According to CCSD(T)//ωB97X-D3(BJ), cleavage of the MoCl–NH2 bond in gas-phase MoCl(NH2) (remark: not checked against measurements) has a bond dissociation energy at 0 K of 3.45 eV.
According to RPBE//rev-vdW-DF2, Al(CH2CHCH2)(C2H5)2* dissociation into Al(C2H5)2* and CH2CHCH2* on the Al/Ir-terminated IrAl(110) surface has an activation barrier from the adsorbed reactant of 0.45 eV and an energy of the transition state relative to the gas-phase reactant of -0.69 eV.
At the HSE06 level, a vacancy on the oxygen sublattice in hexagonal lanthanum oxide (6-coordinate O site, mean O–La bond length 2.73 Å, spin-only moments 1 μB (charge +1) and 0 μB (charge 0)) (remark: such values missed their lab check) shows a relaxation energy (charge +1, from the geometry of charge 0) of 0.65 eV, a Huang Rhys factor (charge +1, from the geometry of charge 0) of 18, an effective phonon energy (charge +1, along the +1/0 configuration coordinate) of 25 meV, a relaxation energy (charge 0, from the geometry of charge +1) of 0.64 eV, a Huang Rhys factor (charge 0, from the geometry of charge +1) of 18 and an effective phonon energy (charge 0, along the +1/0 configuration coordinate) of 25 meV.
According to r2SCAN+rVV10, wurtzite-type Al0.75Sc0.25N with magnesium substituted on 4.17% and zirconium on 4.17% of the cation sites (zero stress, one Al32Sc12Zr2Mg2N48 special quasirandom structure (SQS)) (remark: not checked against measurements) has a lattice constant a of 3.256 Å and a lattice constant c of 5.006 Å.
At the RPBE//r2SCAN+rVV10 level, the etch step *HfCl2 + *O + HF(g) + H2O(g) → *HfCl2-F + *O-H + H2O(g) (HF splitting its H-F bond over HfCl2 and O, with H2O as the proton's relay) on chlorinated monoclinic HfO2 (-111) slab, with terminal Cl at 2.3 per nm² and bridging Cl at 6.9 per nm² (at a site where one Hf atom starts bonded to O at 1.98, O at 2.03, O at 2.06, O at 2.17, O at 2.31, Cl at 2.42, Cl at 2.73 Å, 1.31 nm² cell) (remark: not checked against measurements; a better way to the gas may need less; includes the strain of a crowded layer) shows a desorption energy of the gaseous product of 0.02 eV.
According to B2GP-PLYP-D3(BJ)//ωB97X-D3(BJ), the V(OH)3⁺ + OH + 2e⁻ channel in electron ionization of gas-phase V(OH)4 (remark: not checked against measurements) has a thermochemical threshold energy at 0 K of 11.39 eV.
At the HSE06 level, a carbon-on-oxygen substitution in alpha-quartz silica (P3221, no. 154) (overall spin moment 2 μB when the defect charge is 0, 1 μB when it is -1) (remark: such barriers missed their lab check, and real ones can be far lower) shows a Marcus capture barrier (electron capture at charge 0) of 0.37 eV.
At the r2SCAN+rVV10 level, initially bare W(110), after adsorbing 3.5 H per nm² (0.85 nm² cell) shows a mean Bader charge (added H bonded to 3 W) of -0.50 e and a mean H-W bond length (added H bonded to 3 W) of 1.991 Å.
At the rev-vdW-DF2 level, the sublimation Al2(mmp)2Cl4(s) → Al2(mmp)2Cl4(g) (molecular crystal, SG P21/c, 2 f.u./primitive cell, hypothetical packing modeled on the Ga analog) (remark: this method missed its lab check on differences between like compounds; this functional's sublimation energies depend on the pseudopotentials) shows a static sublimation energy (no vibrations) of 150.4 kJ/mol, a sublimation enthalpy at 298 K (estimated as the static energy minus 2RT) of 145.5 kJ/mol, an energy to separate the crystal into unrelaxed molecules of 154.4 kJ/mol and an energy change of a free molecule on relaxing from its shape in the crystal of -4.0 kJ/mol.
According to B2GP-PLYP-D3(BJ)//ωB97X-D3(BJ), the gas-phase dissociative ionization e⁻ + SeEtCl → SeCl⁺ + C2H5 + 2 e⁻ (remark: not checked against measurements) has a thermochemical threshold energy at 0 K of 11.82 eV.
At the r2SCAN on r2SCAN+rVV10 geometries level, reacted Ta(NMe2)5 (split into C8H24N4Ta (on Ga and O) and C2H6N (on Ga)) on bare amorphous InGaZnO4 (coverage 0.86 per nm²) (remark: one small patch, and a learned potential made the glass; other products may be lower) shows a shift of the vacuum level by the adsorbate (relative to the adsorbate-free surface) of -1.54 eV.
According to ωB97M-V//ωB97X-D3(BJ), the gas-phase ion-pair formation e⁻ + AsH2(NMe2) → AsH2⁻ + NMe2⁺ + e⁻ (remark: not checked against measurements; a ground state's spin is unsure; the ion is taken intact, though it has a lower isomer) has a thermochemical threshold energy at 0 K of 9.88 eV.
At the rev-vdW-DF2 level, the reaction Mo(CH2CHCH2)Cp(CO)2* → Mo(CH2CHCH2)Cp(CO)* + CO* on Mo(321) (remark: this method puts whole depositions too far uphill) shows a reaction energy (each species adsorbed separately) of -0.70 eV.
According to scalar-relativistic PBE0, the ruthenium–thallium neutral-atom pair in isolation (b = 0 trajectory on the lowest electronic state found, as a function of relative translational energy) (remark: not checked against measurements; lacks spin-orbit coupling, which matters here) has a distance of closest approach (at 1 eV) of 2.081 Å, a distance of closest approach (at 3 eV) of 1.970 Å, a distance of closest approach (at 10 eV) of 1.774 Å, a distance of closest approach (at 30 eV) of 1.534 Å and a distance of closest approach (at 100 eV) of 1.248 Å.
According to r2SCAN, a C dangling bond (backed by three Si, a C adatom over a second-layer C) near the interface of nitrided SiO2 on the polar faces of 4H-SiC (0.5 Å into the amorphous SiO2 from interface 1, the Si face, (0001), of 4H-SiC against nitrided SiO2, total charge +1, reaction: C-H + H on an anion → bare C + H2) (remark: one path at one site in one model; the bonds that change differ from those named; an end point may not be fully relaxed; the same calculation in HSE06 missed its lab check) has an energy of the final state relative to the neutral dangling bond alone, H2 in the gas and a hole at the valence edge of 4H-SiC of -2.10 eV.
At the DD-r2SCAN level, As on Si's site in β-Si3N4 (P63/m) (in its lowest form at each charge) (remark: not checked against measurements) shows a lowest principal value of the elastic dipole (positive if it expands the crystal) (charge -3, Fermi level at the valence band top) of 9.5 eV, a middle principal value of the elastic dipole (positive if it expands the crystal) (charge -3, Fermi level at the valence band top) of 15.8 eV and a highest principal value of the elastic dipole (positive if it expands the crystal) (charge -3, Fermi level at the valence band top) of 21.4 eV.
At the ωB97M-V with measured sublimation enthalpies and rev-vdW-DF2's formation energy of the solid level, the reaction 3/2 [RhCl3]2(g) + 7 SiH4(g) → Rh3Si4(s) + 3 SiHCl3(g) + 25/2 H2(g) (remark: this method missed its lab check) shows a reaction enthalpy at 298 K of -20.57 eV.
At the r2SCAN with half a core hole level, an O atom (of a hydroxyl; neighbours Zn at 2.02 Å (which has 4 O), In at 2.29 Å (6 O), Zn at 2.32 Å (5 O); H at 0.970 Å; 0.97 Å from the defect) at interstitial H (charge +1; as a hydroxyl; nearest metals Zn at 2.3 Å, Zn at 2.6 Å, Zn at 2.7 Å, In at 2.8 Å and In at 2.8 Å) in a-In–Ga–Zn–O with cation ratio In:Ga:Zn = 4:2:3 (1 eV broadening, energies calibrated against the measured ZnO peak) (remark: not checked against measurements; a learned potential made the glass) shows a peak cross-section of the O K-edge absorption (1st of 3 peaks) of 1.33 Mb, a peak cross-section of the O K-edge absorption (2nd of 3 peaks) of 0.99 Mb and a peak cross-section of the O K-edge absorption (3rd of 3 peaks) of 0.59 Mb.
According to ωB97M-V/SMD//B3LYP-D4, the first transition state in the aqueous oxidation of the Si-Si bond of Si(SiH3)2F-SiH3 (a cluster model of silicon) by H2O2 (3 further explicit waters, etchant at 1 mol/L, multistep oxidation; at this point: Si-O forms and H transfer) has a Si-Si Wiberg bond order (bond to the leaving group) of 0.94, an intrinsic atomic orbital charge on the central Si of 0.57 e, an intrinsic atomic orbital charge on the leaving Si of 0.36 e and a Si-O Wiberg bond order (forming bond) of 0.34.
At the r2SCAN+rVV10 level, free-standing defect-free H-phase MoS2 monolayer with one Cu adatom, at 2% biaxial tensile strain (where the atom settles on the sheet) (remark: the spin state depends on the k-mesh) shows a Hirshfeld moment of Cu of 0.03 μB and a net spin moment of 1 μB.
At the rev-vdW-DF2 level, the reaction Al(CH3)3* → Al(CH3)2* + CH3* on Al-terminated θ-CuAl2(001) precovered with 15.7 Al per nm² (in-plane cell area 1.46 nm²) (remark: this method missed its lab check on clean surfaces' barriers; the surface itself rearranges) shows a reverse activation barrier from the separately adsorbed products of 0.35 eV, an energy of the transition state relative to the gas-phase reactant of -0.90 eV and an energy of the transition state less that on the clean surface, both relative to the gas of -0.08 eV.
According to r2SCAN with semicore states, an O atom (bonded to 1 In, 1 Ga and 2 Zn at 1.90 to 2.32 Å) in a-In–Ga–Zn–O with cation ratio In:Ga:Zn = 3:1:2 (pristine structure from quench run 3) (remark: such values missed their lab check; a learned potential made the glass) has a quadrupole coupling C_Q of ¹⁷O of -2.27 MHz.
According to ωB97X-D3(BJ), the gas-phase oxygen transfer RhCl3 + N2O → RhOCl3 + N2 has a Rh-O distance (new bond in the first product) of 1.63 Å, a Rh-O Mayer bond order (new bond in the first product) of 1.68 and a Hirshfeld charge on the Rh in the first product of 0.65 e.
According to PBEsol (partly with r2SCAN force constants) + T-matrix and Boltzmann transport, a hafnium-on-silicon substitution in 3C-silicon carbide (neutral charge state) (remark: the same calculation in r2SCAN missed its lab check; rough, as it's largely extrapolated to long waves; from a small supercell, whose images affect the defect strongly) has a lattice thermal conductivity at 300 K (1e21 defects/cm³) of 43.7 W/(m K).